First-principles data

| compound | space group | case | method | calculated energy gap [eV] |
|---|---|---|---|---|
| tetragonal BeCdGe$_2$P$_4$ | #82 | - | hybrid DFT (HSE06) | 1.74 |
| monoclinic GaAlSe$_3$ | #9 | - | r2SCAN+rVV10 | 1.99 |
| Ba3SiO5 | I4/mcm | start: r²SCAN | GW (G₀W₀@r2SCAN) | 5.73 |
| monoclinic ordered BeSnAs$_{1.5}$P$_{0.5}$ | #5 | - | hybrid DFT (HSE06) | 1.35 |